Computed values

Calculations on the (110) surface of Ti5TaIn4 (P4/mmm) (8.3 Å film) with HSE06 yield an electronic density of states near the Fermi level (within about 0.2 eV) of 0.928 states/eV per atom.